crystal & symmetry & case & functional & result & lab value \\
\hline
10H-ZnS & P63mc & +1.5% uniaxial strain along [0001] & DFT (LDA) & calculated band gap 2.29 eV & unstrained ZnS (phase not stated): band gap = 3.68 eV (300 K, direct) \\
orthorhombic Ni2GeSi & Pmn21, No. 31 & (010)-plane biaxial strain: +2%, cell clamped out of plane & DFT-PBE & density of states within about 0.2 eV of the Fermi level 0.333 states/eV per atom; energy relative to the unstrained cell 9.620 meV/atom; mean in-plane stress, positive in tension 5.914 GPa & - \\